First-principles data

Calculations on the Li₂Zn₂GaAlAs₄ (102) surface in I4̄2m, no. 121 with DFT-r2SCAN yield an ionization energy of 4.63 eV.

Calculations on Hf₁₀Ta₂Be₄HgSi₈Te₄ in P2/m, no. 10 with r2SCAN+rVV10 yield a cell volume per atom of 19.0 A^3/atom.

With r2SCAN+rVV10, we obtain for the Tl₂WO₄ (001) surface in C2, no. 5 an ionization energy of 5.59 eV.

With r2SCAN+rVV10, we obtain for GeSi₃ in R3̄m, no. 166 a cell volume per atom of 20.6 A^3/atom.